Relaxed structures from a DFT study of In on Cd's site at the I2 stacking fault on (0001) in CdSe (P63mc)

They can include metastable forms, forms that only their symmetry keeps from distorting, and reference structures, such as a clean host or a free molecule. Many lattices were held, and may come from another functional. Learned potentials proposed many of the starting structures, and made any amorphous part.

A periodic cell with the fault and a point defect at one site (95 Cd, 1 In and 96 Se atoms, charge +1), relaxed in r2SCAN:
192
Lattice="13.0401 -7.5287 0 0 15.0574 0 -2.1733 -1.2548 28.355" pbc="T T T"
Cd 6.521 -3.765 -0.001
Cd 10.867 -3.764 0
Cd 4.346 0.001 0.004
Cd 8.696 0.001 -0.001
Cd 2.174 3.764 0.004
Cd 6.521 3.765 0.006
Cd 10.869 3.764 0.003
Cd 0 7.53 -0.001
Cd 4.349 7.53 -0.001
Cd 8.694 7.531 0.003
Cd 2.174 11.293 0
Se 6.522 -3.765 2.664
Se 10.866 -3.763 2.665
Se 0.002 0.002 2.661
Se 4.348 0.001 2.669
Se 8.694 0.002 2.664
Se 2.175 3.765 2.669
Se 6.521 3.765 2.67
Se 10.87 3.765 2.667
Se 0 7.532 2.664
Se 4.348 7.529 2.664
Se 8.695 7.532 2.667
Se 2.174 11.293 2.666
Cd 10.871 -6.273 3.537
Cd 4.348 -2.511 3.533
Cd 8.693 -2.507 3.537
Cd 2.173 1.255 3.538
Cd 6.522 1.255 3.538
Cd 10.867 1.255 3.538
Cd -0.001 5.022 3.533
Cd 4.348 5.022 3.538
Cd 8.696 5.021 3.535
Cd 2.175 8.783 3.537
Cd 6.52 8.784 3.538
Cd 0.003 12.552 3.537
Se 10.873 -6.274 6.207
Se 4.347 -2.512 6.204
Se 8.691 -2.504 6.207
Se 2.173 1.255 6.21
Se 6.521 1.255 6.21
Se 10.862 1.255 6.208
Se -0.002 5.021 6.204
Se 4.347 5.02 6.21
Se 8.695 5.021 6.205
Se 2.177 8.779 6.207
Se 6.517 8.78 6.209
Se 0.002 12.554 6.207
Cd 6.521 -3.767 7.069
Cd 10.863 -3.763 7.068
Cd 0.003 0.002 7.09
Cd 4.347 -0.003 7.065
Cd 8.691 0.002 7.088
Cd 2.17 3.766 7.065
Cd 6.522 3.766 7.065
Cd 10.871 3.766 7.068
Cd -0.002 7.531 7.069
Cd 4.347 7.527 7.088
Cd 8.696 7.532 7.068
Cd 2.172 11.29 7.068
Se 6.519 -3.775 9.743
Se 10.858 -3.759 9.741
Se 4.346 -0.014 9.747
Se 2.161 3.771 9.747
Se 6.532 3.771 9.748
Se 10.876 3.77 9.742
Se -0.009 7.534 9.742
Se 8.702 7.534 9.742
Se 2.173 11.283 9.742
Se 0.009 0.006 9.768
Se 8.683 0.005 9.767
Se 4.346 7.517 9.767
Cd 10.867 -6.263 10.616
Cd 4.346 -2.531 10.608
Cd 8.683 -2.513 10.616
Cd 2.188 1.264 10.582
Cd 6.504 1.264 10.582
Cd 10.864 1.266 10.616
Cd -0.02 5.03 10.607
Cd 4.346 5.001 10.582
Cd 8.712 5.03 10.607
Cd 2.165 8.777 10.615
Cd 6.528 8.776 10.616
Cd 0.01 12.544 10.616
Se 10.879 -6.27 13.286
Se 4.346 -2.522 13.279
Se 8.682 -2.502 13.286
Se 2.206 1.274 13.308
Se 6.486 1.273 13.308
Se 10.854 1.259 13.286
Se -0.011 5.024 13.279
Se 4.345 4.98 13.307
Se 8.701 5.023 13.279
Se 2.175 8.769 13.286
Se 6.517 8.769 13.286
Se 0.01 12.556 13.286
Cd 8.693 -5.02 14.168
Cd 2.187 -1.296 14.2
Cd 6.505 -1.296 14.199
Cd 10.854 -1.249 14.177
Cd -0.029 2.542 14.199
In 4.346 2.509 14.178
Cd 8.721 2.541 14.2
Cd 2.13 6.281 14.199
Cd 6.561 6.281 14.2
Cd 10.876 6.279 14.177
Cd 0 10.038 14.168
Cd 4.346 10.024 14.177
Se 8.693 -5.02 16.828
Se 2.161 -1.256 16.845
Se 6.531 -1.256 16.845
Se 10.873 -1.259 16.834
Se -0.007 2.498 16.845
Se 4.345 2.508 16.797
Se 8.699 2.498 16.846
Se 2.179 6.283 16.845
Se 6.514 6.283 16.845
Se 10.859 6.269 16.834
Se 0 10.038 16.828
Se 4.346 10.045 16.834
Cd 6.524 -3.775 17.737
Cd 10.856 -3.764 17.737
Cd -0.02 -0.012 17.747
Cd 4.346 -0.047 17.73
Cd 8.712 -0.012 17.747
Cd 2.132 3.786 17.73
Cd 6.559 3.786 17.73
Cd 10.876 3.765 17.738
Cd -0.006 7.537 17.737
Cd 4.346 7.549 17.747
Cd 8.699 7.536 17.738
Cd 2.169 11.283 17.737
Se 6.52 -3.766 20.39
Se 10.867 -3.765 20.39
Se -0.002 -0.002 20.396
Se 4.346 0.009 20.375
Se 8.694 -0.002 20.396
Se 2.182 3.758 20.375
Se 6.511 3.758 20.375
Se 10.867 3.764 20.39
Se 0 7.528 20.389
Se 4.346 7.529 20.396
Se 8.693 7.528 20.39
Se 2.174 11.292 20.39
Cd 8.694 -5.02 21.283
Cd 2.175 -1.255 21.275
Cd 6.517 -1.256 21.274
Cd 10.869 -1.257 21.284
Cd 0.001 2.511 21.275
Cd 4.346 2.509 21.295
Cd 8.692 2.511 21.274
Cd 2.171 6.271 21.274
Cd 6.521 6.271 21.274
Cd 10.864 6.272 21.285
Cd 0 10.038 21.283
Cd 4.347 10.041 21.284
Se 8.693 -5.019 23.937
Se 2.176 -1.254 23.93
Se 6.517 -1.254 23.93
Se 10.867 -1.255 23.938
Se 0.002 2.511 23.931
Se 4.347 2.509 23.943
Se 8.691 2.511 23.93
Se 2.173 6.27 23.93
Se 6.52 6.27 23.93
Se 10.867 6.274 23.939
Se 0 10.038 23.937
Se 4.346 10.038 23.938
Cd 6.52 -3.763 24.818
Cd 10.868 -3.766 24.82
Cd 0.003 0.001 24.815
Cd 4.346 -0.003 24.824
Cd 8.691 0.001 24.813
Cd 2.171 3.765 24.824
Cd 6.522 3.765 24.826
Cd 10.865 3.762 24.818
Cd 0.002 7.528 24.818
Cd 4.347 7.526 24.813
Cd 8.691 7.528 24.818
Cd 2.173 11.295 24.82
Se 6.521 -3.763 27.478
Se 10.869 -3.764 27.48
Se 0.002 0.001 27.476
Se 4.347 0.001 27.482
Se 8.694 0.002 27.474
Se 2.174 3.764 27.482
Se 6.521 3.765 27.484
Se 10.867 3.764 27.478
Se 0.002 7.529 27.478
Se 4.348 7.529 27.474
Se 8.693 7.529 27.478
Se 2.174 11.295 27.48
Cd -2.172 -1.254 28.35

A periodic cell with the fault and a point defect at one site (95 Cd, 1 In and 96 Se atoms, charge +1), relaxed in r2SCAN:
192
Lattice="13.0401 -7.5287 0 0 15.0574 0 -2.1733 -1.2548 28.355" pbc="T T T"
Se 6.515 -3.768 2.661
Se 10.865 -3.768 2.665
Se -0.005 -0.005 2.661
Se 4.348 -0.005 2.663
Se 8.69 -0.001 2.661
Se 2.171 3.766 2.663
Se 6.516 3.76 2.667
Se 10.867 3.761 2.661
Se -0.004 7.524 2.661
Se 4.346 7.523 2.661
Se 8.692 7.528 2.661
Se 2.171 11.291 2.665
Cd 10.863 -6.278 3.532
Cd 4.344 -2.514 3.533
Cd 8.689 -2.512 3.523
Cd 2.171 1.252 3.503
Cd 6.519 1.251 3.534
Cd 10.864 1.251 3.528
Cd -0.003 5.017 3.533
Cd 4.344 5.017 3.534
Cd 8.692 5.017 3.522
Cd 2.171 8.778 3.523
Cd 6.517 8.78 3.528
Cd -0.003 12.544 3.532
Se 10.863 -6.28 6.211
Se 4.345 -2.511 6.212
Se 8.69 -2.513 6.197
Se 6.517 1.248 6.213
Se 2.17 1.252 6.192
Se 10.863 1.252 6.202
Se -0.002 5.018 6.212
Se 4.341 5.018 6.213
Se 8.688 5.015 6.197
Se 2.17 8.781 6.197
Se 6.516 8.781 6.203
Se -0.007 12.546 6.211
Cd 0.001 -0.001 7.039
Cd 4.338 0 7.042
Cd 2.169 3.756 7.041
Cd 6.524 -3.77 7.075
Cd 10.859 -3.766 7.065
Cd 8.696 -0.009 7.074
Cd 6.519 3.763 7.065
Cd 10.855 3.759 7.073
Cd -0.002 7.534 7.074
Cd 4.341 7.534 7.075
Cd 8.683 7.52 7.073
Cd 2.169 11.286 7.065
Se 6.512 -3.753 9.746
Se 10.86 -3.761 9.739
Se 8.679 0 9.746
Se 6.526 3.768 9.74
Se 10.873 3.775 9.745
Se 0.005 7.517 9.746
Se 4.34 7.517 9.746
Se 8.706 7.53 9.745
Se 2.173 11.286 9.739
Se 0.033 0.019 9.764
Se 4.311 0.02 9.767
Se 2.174 3.725 9.766
Cd 8.686 -2.506 10.641
In 2.172 1.255 10.63
Cd 10.866 1.254 10.619
Cd 8.701 5.024 10.641
Cd 2.173 8.775 10.64
Cd 6.52 8.783 10.62
Cd 10.839 -6.244 10.656
Cd 4.333 -2.549 10.656
Cd 6.547 1.285 10.656
Cd -0.041 5.028 10.655
Cd 4.387 5.028 10.656
Cd 0.012 12.509 10.654
Se 2.175 1.257 13.248
Se 10.863 -6.284 13.301
Se 4.362 -2.506 13.302
Se 8.705 -2.513 13.296
Se 6.527 1.244 13.301
Se 10.868 1.257 13.281
Se 0.01 5.034 13.301
Se 4.341 5.032 13.302
Se 8.685 5.015 13.296
Se 2.175 8.797 13.296
Se 6.521 8.786 13.282
Se -0.012 12.551 13.3
Cd 8.685 -5.02 14.193
Cd 2.175 -1.299 14.179
Cd 6.543 -1.265 14.205
Cd 10.865 -1.242 14.193
Cd -0.039 2.537 14.179
Cd 4.388 2.534 14.179
Cd 8.706 2.509 14.193
Cd 2.176 6.3 14.205
Cd 6.525 6.287 14.193
Cd 10.848 6.263 14.204
Cd -0.006 10.033 14.192
Cd 4.355 10.032 14.193
Se 8.7 -5.022 16.844
Se 10.876 -1.253 16.844
Se 2.177 -1.237 16.824
Se 0.017 2.506 16.823
Se 4.338 2.505 16.824
Se 8.694 2.507 16.844
Se 6.517 6.277 16.844
Se 0 10.047 16.843
Se 4.352 10.046 16.844
Se 6.53 -1.255 16.852
Se 2.177 6.284 16.852
Se 10.864 6.273 16.851
Cd 6.53 -3.767 17.742
Cd 10.879 -3.767 17.723
Cd -0.002 0 17.732
Cd 4.357 -0.001 17.734
Cd 8.704 0 17.744
Cd 2.178 3.775 17.734
Cd 6.516 3.763 17.722
Cd 10.864 3.763 17.743
Cd 0.002 7.54 17.742
Cd 4.351 7.54 17.744
Cd 8.69 7.528 17.743
Cd 2.176 11.306 17.722
Se 6.524 -3.763 20.395
Se 10.874 -3.765 20.381
Se 0.005 0.003 20.386
Se 4.349 0.003 20.387
Se 8.699 0.001 20.397
Se 2.177 3.765 20.387
Se 6.521 3.765 20.379
Se 10.869 3.766 20.396
Se 0.003 7.532 20.395
Se 4.35 7.533 20.397
Se 8.696 7.53 20.397
Se 2.176 11.3 20.38
Cd 8.701 -5.015 21.274
Cd 2.176 -1.252 21.275
Cd 6.522 -1.252 21.274
Cd 10.872 -1.258 21.275
Cd 0.004 2.511 21.275
Cd 4.351 2.512 21.273
Cd 8.693 2.513 21.275
Cd 2.177 6.275 21.275
Cd 6.523 6.271 21.275
Cd 10.872 6.277 21.275
Cd 0.007 10.043 21.274
Cd 4.346 10.045 21.275
Se 8.696 -5.018 23.934
Se 2.174 -1.254 23.934
Se 6.521 -1.255 23.934
Se 10.87 -1.256 23.934
Se 0.002 2.509 23.934
Se 4.35 2.51 23.932
Se 8.693 2.511 23.934
Se 2.174 6.273 23.934
Se 6.522 6.272 23.935
Se 10.871 6.276 23.934
Se 0.003 10.039 23.934
Se 4.348 10.04 23.934
Cd 6.522 -3.764 24.813
Cd 10.869 -3.765 24.813
Cd 0.003 0.001 24.816
Cd 4.348 0.001 24.809
Cd 8.695 0 24.807
Cd 2.176 3.764 24.81
Cd 6.521 3.764 24.817
Cd 10.869 3.765 24.807
Cd 0.002 7.529 24.813
Cd 4.348 7.529 24.807
Cd 8.695 7.529 24.807
Cd 2.175 11.294 24.812
Se 6.521 -3.767 27.478
Se 10.866 -3.767 27.477
Se 0 -0.002 27.481
Se 4.347 -0.001 27.474
Se 8.693 -0.002 27.473
Se 2.174 3.762 27.475
Se 6.519 3.762 27.481
Se 10.867 3.762 27.473
Se -0.001 7.528 27.478
Se 4.346 7.527 27.473
Se 8.693 7.528 27.473
Se 2.173 11.291 27.476
Cd 8.694 -5.022 28.349
Cd 2.176 -1.257 28.346
Cd 6.52 -1.256 28.345
Cd 10.865 -1.257 28.346
Cd 0.001 2.51 28.346
Cd 8.695 2.507 28.345
Cd 2.174 6.272 28.345
Cd 6.52 6.274 28.345
Cd 10.863 6.27 28.343
Cd -0.001 10.038 28.349
Cd 4.346 10.036 28.346
Cd 4.345 2.507 28.351

A periodic cell with the fault and a point defect at one site (95 Cd, 1 In and 96 Se atoms, charge +1), relaxed in r2SCAN:
192
Lattice="13.0401 -7.5287 0 0 15.0574 0 -2.1733 -1.2548 28.355" pbc="T T T"
Cd 6.521 -3.763 0.008
Cd 10.872 -3.765 0.004
Cd 0 0 0.017
Cd 4.351 0 0.015
Cd 8.695 0.003 0.01
Cd 2.176 3.768 0.015
Cd 6.52 3.764 0.003
Cd 10.872 3.766 0.009
Cd 0.002 7.528 0.008
Cd 4.35 7.528 0.011
Cd 8.698 7.532 0.009
Cd 2.176 11.298 0.004
Se 6.521 -3.762 2.668
Se 10.87 -3.764 2.664
Se 0.003 0.001 2.675
Se 4.349 0.002 2.672
Se 8.695 0.002 2.67
Se 2.176 3.765 2.672
Se 6.522 3.766 2.663
Se 10.872 3.766 2.669
Se 0.002 7.529 2.668
Se 4.349 7.529 2.67
Se 8.697 7.532 2.668
Se 2.175 11.295 2.664
Cd 10.869 -6.271 3.55
Cd 4.348 -2.509 3.545
Cd 8.696 -2.509 3.542
Cd 6.522 1.259 3.546
Cd 10.87 1.256 3.544
Cd 0.001 5.02 3.545
Cd 4.351 5.019 3.546
Cd 8.696 5.021 3.54
Cd 2.175 8.786 3.542
Cd 6.523 8.786 3.544
Cd 0.004 12.548 3.55
Cd 2.176 1.256 3.552
Se 10.868 -6.273 6.214
Se 4.346 -2.508 6.209
Se 8.694 -2.511 6.208
Se 2.174 1.255 6.217
Se 6.52 1.258 6.211
Se 10.87 1.256 6.209
Se 0.001 5.018 6.209
Se 4.349 5.017 6.211
Se 8.696 5.02 6.206
Se 2.172 8.785 6.208
Se 6.523 8.786 6.209
Se 0.002 12.548 6.214
Cd 6.519 -3.762 7.082
Cd 10.868 -3.762 7.083
Cd 0 0 7.085
Cd 4.349 0 7.084
Cd 8.695 0 7.072
Cd 2.174 3.766 7.084
Cd 6.525 3.767 7.083
Cd 10.866 3.765 7.081
Cd 0.001 7.526 7.082
Cd 4.347 7.53 7.072
Cd 8.694 7.528 7.081
Cd 2.176 11.293 7.083
Se 8.693 0 9.742
Se 4.347 7.528 9.742
Se 6.513 -3.76 9.752
Se 10.866 -3.762 9.754
Se 0 0 9.757
Se 4.349 -0.001 9.755
Se 2.174 3.766 9.755
Se 6.528 3.769 9.754
Se 10.865 3.762 9.753
Se 0 7.52 9.752
Se 8.691 7.528 9.753
Se 2.175 11.291 9.754
Cd 10.863 -6.272 10.607
Cd 4.342 -2.507 10.628
Cd 8.688 -2.507 10.61
Cd 10.867 1.249 10.609
Cd 2.176 1.256 10.608
Cd 6.525 1.257 10.61
Cd 0 5.014 10.628
Cd 4.352 5.022 10.61
Cd 8.699 5.022 10.628
Cd 2.173 8.777 10.61
Cd 6.515 8.786 10.609
Cd 0 12.544 10.608
Se 10.854 -6.268 13.289
Se 4.335 -2.506 13.307
Se 8.682 -2.505 13.282
Se 10.865 1.243 13.281
Se 2.184 1.26 13.29
Se 6.529 1.259 13.282
Se -0.002 5.007 13.307
Se 4.355 5.024 13.282
Se 8.702 5.024 13.306
Se 2.172 8.771 13.282
Se 6.509 8.787 13.281
Se -0.001 12.533 13.289
Cd 8.672 -5.009 14.149
Cd 2.157 -1.248 14.127
Cd -0.001 2.491 14.126
Cd 4.366 2.52 14.149
Cd 10.881 6.281 14.126
Cd -0.001 10.014 14.149
Cd 10.857 -1.263 14.159
Cd 6.516 -1.245 14.159
Cd 8.703 2.505 14.159
Cd 2.18 6.265 14.159
Cd 6.521 6.283 14.159
Cd 4.335 10.033 14.159
Se 8.681 -5.015 16.82
Se 6.504 -1.252 16.829
Se 10.867 -1.27 16.829
Se 4.356 2.514 16.82
Se 8.703 2.517 16.829
Se 2.169 6.257 16.829
Se 6.532 6.277 16.829
Se -0.002 10.025 16.82
Se 4.335 10.045 16.829
Se 2.138 -1.238 16.853
Se -0.002 2.47 16.852
Se 10.898 6.291 16.852
Cd 6.508 -3.76 17.725
Cd 10.821 -3.758 17.745
In -0.002 -0.002 17.722
Cd 4.373 0.033 17.746
Cd 8.691 -0.002 17.713
Cd 10.881 3.721 17.746
Cd 2.215 3.769 17.746
Cd 6.529 3.769 17.725
Cd -0.002 7.515 17.724
Cd 4.345 7.526 17.713
Cd 8.664 7.561 17.746
Cd 2.156 11.249 17.746
Se -0.001 -0.001 20.343
Se 6.516 -3.763 20.382
Se 10.855 -3.764 20.393
Se 4.352 0.008 20.393
Se 8.693 -0.001 20.375
Se 2.184 3.764 20.393
Se 6.523 3.765 20.383
Se 10.871 3.753 20.393
Se 0 7.524 20.382
Se 4.346 7.527 20.374
Se 8.687 7.537 20.393
Se 2.169 11.282 20.393
Cd 8.679 -5.011 21.297
Cd 2.211 -1.278 21.274
Cd 6.531 -1.259 21.281
Cd 10.863 -1.244 21.281
Cd 4.361 2.517 21.298
Cd 8.685 2.5 21.281
Cd -0.001 2.553 21.274
Cd 2.176 6.284 21.281
Cd 6.508 6.27 21.281
Cd 10.827 6.25 21.274
Cd 0 10.02 21.297
Cd 4.355 10.029 21.281
Se 8.693 -5.018 23.944
Se 2.166 -1.25 23.919
Se 6.521 -1.255 23.934
Se 10.868 -1.255 23.934
Se 0.001 2.5 23.919
Se 4.349 2.511 23.945
Se 8.694 2.51 23.934
Se 2.174 6.274 23.934
Se 6.521 6.274 23.934
Se 10.877 6.279 23.919
Se 0.001 10.036 23.945
Se 4.348 10.038 23.934
Cd 6.517 -3.762 24.831
Cd 10.871 -3.763 24.82
Cd 0.002 0 24.839
Cd 4.347 -0.003 24.82
Cd 8.695 0 24.827
Cd 2.171 3.765 24.82
Cd 6.525 3.767 24.831
Cd 10.866 3.767 24.82
Cd 0.001 7.524 24.831
Cd 4.348 7.529 24.827
Cd 8.696 7.526 24.82
Cd 2.177 11.295 24.82
Se 6.522 -3.763 27.485
Se 10.872 -3.764 27.476
Se 0.002 0.001 27.487
Se 4.347 -0.001 27.476
Se 8.696 0.001 27.482
Se 2.172 3.765 27.475
Se 6.523 3.766 27.485
Se 10.869 3.77 27.476
Se 0.003 7.53 27.485
Se 4.349 7.53 27.482
Se 8.699 7.528 27.475
Se 2.176 11.298 27.476

A periodic cell with the fault and a point defect at one site (95 Cd, 1 In and 96 Se atoms, charge +1), relaxed in r2SCAN:
192
Lattice="13.0401 -7.5287 0 0 15.0574 0 -2.1733 -1.2548 28.355" pbc="T T T"
Cd 6.534 -3.772 0.017
Cd 10.858 -3.753 0.034
Cd 4.39 -0.02 0.005
Cd 8.711 0 0.017
Cd 2.177 3.812 0.005
Cd 6.538 3.775 0.033
Cd 10.863 3.758 0.017
Cd 0 7.545 0.018
Cd 4.355 7.544 0.017
Cd 8.685 7.529 0.017
Cd 13.005 7.509 0.005
Cd 2.179 11.281 0.034
Se 6.526 -3.761 2.67
Se 10.871 -3.76 2.681
Se 0.015 0.009 2.651
Se 4.344 0.009 2.651
Se 8.7 0.004 2.67
Se 2.179 3.758 2.652
Se 6.527 3.769 2.68
Se 10.872 3.768 2.67
Se 0.005 7.533 2.671
Se 4.353 7.533 2.67
Se 8.699 7.533 2.67
Se 2.179 11.296 2.68
Cd 10.875 -6.274 3.555
Cd 4.356 -2.502 3.555
Cd 8.695 -2.503 3.567
Cd 2.18 1.259 3.572
Cd 6.525 1.255 3.554
Cd 10.873 1.259 3.565
Cd 0.01 5.024 3.556
Cd 4.348 5.024 3.555
Cd 8.703 5.025 3.567
Cd 2.179 8.783 3.567
Cd 6.527 8.787 3.566
Cd 0.004 12.556 3.556
Se 10.873 -6.275 6.211
Se 4.351 -2.504 6.21
Se 8.696 -2.507 6.221
Se 2.176 1.257 6.22
Se 6.521 1.254 6.21
Se 10.87 1.257 6.219
Se 0.006 5.02 6.211
Se 4.346 5.02 6.21
Se 8.697 5.022 6.22
Se 2.177 8.785 6.221
Se 6.523 8.786 6.22
Se 0.003 12.554 6.211
Cd 6.521 -3.761 7.1
Cd 10.873 -3.764 7.094
Cd 0.002 0.001 7.107
Cd 4.352 0.001 7.105
Cd 8.694 0.004 7.101
Cd 2.177 3.768 7.105
Cd 6.52 3.765 7.093
Cd 10.873 3.767 7.1
Cd 0.003 7.529 7.101
Cd 4.351 7.528 7.101
Cd 8.699 7.533 7.1
Cd 2.177 11.298 7.093
Se 6.518 -3.765 9.759
Se 10.866 -3.765 9.755
Se 0 0 9.764
Se 4.346 0 9.762
Se 8.692 0.001 9.76
Se 2.173 3.763 9.763
Se 6.519 3.764 9.754
Se 10.868 3.764 9.759
Se -0.001 7.527 9.76
Se 4.347 7.527 9.76
Se 8.694 7.53 9.759
Se 2.173 11.293 9.754
Cd 10.866 -6.272 10.635
Cd 4.344 -2.511 10.633
Cd 8.693 -2.51 10.629
Cd 2.173 1.254 10.638
Cd 6.519 1.257 10.634
Cd 10.866 1.255 10.633
Cd -0.002 5.018 10.632
Cd 4.348 5.018 10.634
Cd 8.692 5.018 10.627
Cd 2.173 8.784 10.63
Cd 6.52 8.783 10.632
Cd 0.002 12.546 10.635
Se 10.864 -6.276 13.298
Se 4.343 -2.513 13.296
Se 8.688 -2.513 13.294
Se 2.17 1.252 13.301
Se 6.516 1.254 13.297
Se 10.865 1.252 13.296
Se -0.004 5.017 13.296
Se 4.345 5.016 13.297
Se 8.689 5.016 13.291
Se 2.168 8.78 13.294
Se 6.517 8.782 13.296
Se -0.003 12.545 13.298
Cd 8.69 -5.021 14.168
Cd 2.171 -1.259 14.167
Cd 6.516 -1.256 14.164
Cd 10.861 -1.259 14.164
Cd -0.004 2.509 14.167
Cd 4.343 2.507 14.17
Cd 8.692 2.507 14.165
Cd 2.171 6.271 14.164
Cd 6.518 6.273 14.165
Cd 10.861 6.27 14.162
Cd -0.004 10.035 14.169
Cd 4.341 10.034 14.164
Se 8.69 -5.023 16.838
Se 2.171 -1.26 16.837
Se 6.514 -1.256 16.833
Se 10.861 -1.26 16.833
Se -0.005 2.509 16.837
Se 4.341 2.505 16.839
Se 8.692 2.506 16.834
Se 2.17 6.268 16.833
Se 6.517 6.272 16.834
Se 10.86 6.269 16.834
Se -0.005 10.035 16.839
Se 4.34 10.034 16.833
Cd 6.513 -3.766 17.698
Cd 10.861 -3.767 17.708
Cd -0.005 -0.004 17.684
Cd 4.342 -0.004 17.708
Cd 8.688 -0.004 17.703
Cd 2.169 3.761 17.708
Cd 6.518 3.762 17.698
Cd 10.861 3.761 17.707
Cd -0.004 7.522 17.698
Cd 4.342 7.525 17.703
Cd 8.688 7.525 17.707
Cd 2.169 11.287 17.707
Se 6.518 -3.766 20.372
Se 10.867 -3.765 20.387
Se -0.003 -0.001 20.372
Se 4.345 -0.005 20.387
Se 8.691 -0.002 20.377
Se 2.169 3.764 20.387
Se 6.519 3.763 20.372
Se 10.862 3.764 20.386
Se -0.002 7.525 20.372
Se 4.345 7.527 20.377
Se 8.691 7.524 20.386
Se 2.173 11.293 20.387
Cd 8.687 -5.019 21.238
Cd 2.167 -1.254 21.217
Cd 6.524 -1.262 21.249
Cd 10.866 -1.25 21.25
Cd -0.002 2.504 21.218
Cd 4.349 2.51 21.237
Cd 8.684 2.505 21.248
Cd 2.17 6.28 21.249
Cd 6.512 6.267 21.248
Cd 10.868 6.274 21.217
Cd -0.003 10.031 21.237
Cd 4.352 10.034 21.249
Se 8.687 -5.015 23.911
Se 6.508 -1.253 23.921
Se 10.874 -1.267 23.921
Se 2.141 -1.234 23.943
Se 0.001 2.472 23.943
Se 4.356 2.515 23.911
Se 8.702 2.521 23.92
Se 2.169 6.262 23.921
Se 6.535 6.276 23.92
Se 10.901 6.294 23.943
Se 0.001 10.03 23.911
Se 4.34 10.05 23.92
Cd 6.515 -3.76 24.817
Cd 10.824 -3.755 24.835
In 0 0.001 24.808
Cd 4.377 0.034 24.834
Cd 8.695 0.001 24.798
Cd 10.882 3.723 24.834
Cd 2.218 3.773 24.835
Cd 6.528 3.769 24.817
Cd 0.002 7.522 24.818
Cd 4.348 7.529 24.798
Cd 8.666 7.562 24.834
Cd 2.16 11.252 24.833
Se 0.004 0.002 27.428
Se 6.522 -3.76 27.474
Se 10.859 -3.759 27.482
Se 4.358 0.011 27.481
Se 8.698 0.003 27.461
Se 2.189 3.769 27.481
Se 6.527 3.768 27.474
Se 10.875 3.756 27.481
Se 0.004 7.529 27.474
Se 4.351 7.531 27.461
Se 8.69 7.54 27.481
Se 2.174 11.285 27.48
